Within r2SCAN, against HSE06's band edges, Pd on Zr's site in Zr2ON2 (space group C2/m) is found to have an acceptor ionization energy of 1.08 eV and an energy separation between the deepest defect level and the nearest band edge of 1.08 eV.